Calculated properties

Calculations on the Ca$_{4}$La$_{6}$IrPd$_{39}$Al$_{10}$ (3 0 1) surface in Pmm2 with r²SCAN yield a surface energy of 1.50 J/m².